First-principles data

compound & symmetry & theory & result \\
\hline
Y6Ir2Sn & Immm & DFT (r2SCAN) & CIE 1976 lightness 77; a* value -1; colour coordinate b* 4; C* (CIELAB color) 4 \\
Ti3Cr2Si3 & P63/mcm & DFT (r2SCAN) & modulus of rigidity 101 GPa; elastic modulus 247 GPa; Poisson's ratio σ 0.22; mass density 5.04 g cm⁻³; bulk modulus 147 GPa; universal elastic anisotropy index 0.53 \\
monoclinic HfZr2Ni2Pd2P4 & Pm & DFT (r2SCAN) & intraband plasma frequency 1.17 eV; root-mean-square Fermi velocity 2.20 ×10⁵ m/s; product of resistivity and mean free path 90.7 ×10⁻¹⁶ Ω m²; ωp,min 0.95 eV; maximum plasma frequency 1.35 eV; figure of merit ρλ along the optimal transport axis 78.0 ×10⁻¹⁶ Ω m² \\
orthorhombic Cs2PtVS4 & Fddd & r²SCAN+rVV10 & ΔE_hull 101 meV per atom; atomization energy per atom 4.23 eV atom⁻¹; mass density 4.67 g cm⁻³; formation enthalpy with spin-orbit coupling -1.109 eV atom⁻¹ \\
tetragonal ordered Mg1.5Zn0.5Pd & P4/mmm & DFT (r2SCAN) & Im ε_inter at ħω = 3 eV 5.2; Im ε_inter at ħω = 5 eV 3.4 \\
triclinic C13H14BrNO3S & P-1 & r²SCAN+rVV10 & nitrogen 2p occupation number per atom 3.9; N 2p-band center vs. VBM (occupied states) -7.35 eV; sulfur 3p occupation number per atom 1.4; S 3p-band center vs. VBM (occupied states) -6.14 eV; bromine 4p occupation number per atom 5.0; Br 4p-band center vs. VBM (occupied states) -2.02 eV \\
LiAu2F8 & C2/m & r²SCAN+rVV10 shifted to the HSE06 gap & energy at which direct absorption first reaches 10 per micrometre 1.10 eV; theoretical maximum power conversion efficiency of a 0.5 μm thick solar cell from direct absorption 31.2 % \\
triclinic PtC10N2H8Cl4 & P-1 & r²SCAN+rVV10 & electron effective mass me* at 15° from c 1.3 m₀; effective mass of electrons at an angle of 17° to the normal of the (100) plane 2.1 m₀; electron effective mass at 3° from the normal to the ac plane 7.3 m₀ \\
monoclinic Tl2Cu3RuF12 & C2/m & DFT (r2SCAN) & ΔE_hull 19 meV per atom; atomization energy per atom 3.75 eV atom⁻¹; mass density 5.44 g cm⁻³; formation enthalpy with spin-orbit coupling -1.909 eV atom⁻¹ \\
monoclinic FeB4O7 & P21/m & r²SCAN+U shifted to the HSE06 gap & RI (long-wavelength limit) 1.75; optical permittivity ε_opt 3.05; 589 nm refractive index 1.76; Δn(λ → ∞) 0.031; Δn(589 nm) 0.032; Abbe number Vd 81 \\
YNbGa & P4/nmm & DFT (r2SCAN) & mean atoms-in-molecules (AIM) basin volume for Y 17.4 Å3; mean atoms-in-molecules (AIM) basin volume for Nb 19.6 Å3; mean atoms-in-molecules (AIM) basin volume for Ga 28.5 Å3 \\
orthorhombic La3Cu2Au3 & Cmcm & DFT (r2SCAN) & Im ε_inter at ħω = 0.5 eV 94; Im ε_inter at ħω = 0.75 eV 63; Im ε_inter at ħω = 1 eV 47; Im ε_inter at ħω = 1.25 eV 31; Im ε_inter at ħω = 1.5 eV 20; Im ε_inter at ħω = 2 eV 11 \\